DFT results

According to r2SCAN, the (100) surface of YCu7O12 [Im-3] (ending in YCu3O4 over 2 O, from the bulk band edges) has an ionization potential of 5.18 eV.
According to r2SCAN, V_Mn× in tetragonal MnFe4B2P [I4/mcm] (in the manganese-rich limit) has an unrelaxed formation energy E_f of 1.70 eV and a total magnetic moment change ΔM of -3.6 Bohr magnetons.
At the r2SCAN+rVV10 level, monoclinic NbBr4 (100) [C2/m] (Br termination above Br and 2 Br) shows a direction-averaged surface stress (tensile positive) of 0.0 N/m.
At the CCSD(T) embedded in RPA+ level, bromine diffusion via vacancies in CsCl-type CsBr (singly positive) (remark: not checked against measurements) shows a hopping barrier ΔE_m for the shortest site-to-site jump (4.33 Å) of 0.33 eV.
At the r2SCAN level, orthorhombic FeAl6 (110) [Cmcm] (Al termination above 2 Al) shows a workfunction of 4.49 eV.
According to HSE06, titanium hopping between interstitial positions in bulk 2H-WS2 (singly positive, unpaired electrons: 3) (remark: this method missed its lab check) has a migration energy within the (0 0 1) plane of 0.80 eV.
According to r2SCAN+rVV10 with HSE06 band edges, H_i in tetragonal ordered Cd0.5Zn0.5Se [I-42d] has a (-/+) CTL above the VBM of 1.51 eV and a (-/+) CTL below the CBM of 0.39 eV.
At the r2SCAN level, a neutral C vacancy in Zr3CN2 [Immm] (C-rich) shows a formation energy of 1.94 eV.
According to r2SCAN with HSE06 band edges, H_i in 2H-BaNiO3 has a (0/+) CTL above the VBM of 2.41 eV, a donor ionization energy (0/+) of 0.84 eV, an acceptor ionization energy (-/0) of 2.42 eV and a (-/0) CTL below the CBM of 0.83 eV.
At the r2SCAN+rVV10 level, triclinic Sm(NH2SO3)3·H2O (010) [P-1] (H termination above N) shows a shift of the outer H atoms toward the vacuum, relative to the slab midplane of -0.03 Å.
At the r2SCAN with HSE06 band edges level, Zr_Mg in MgO (in the growth limit that most favours this defect) shows a formation energy with the Fermi level at midgap of -0.35 eV.
At the r2SCAN+rVV10 level, a self-trapped electron in Sn3O4 [P21/c] (remark: no self-trapped carrier was found) shows an E_ST of 0.00 eV.